First-principles data

PBEsol run on germanium diffusion along the Σ5 (210)[001] symmetric tilt grain boundary in fcc rhodium (remark: the same calculation in r2SCAN missed its lab check) finished: segregation energy from the energetically most favorable site in bulk rhodium (negative if exothermic) = -0.87 eV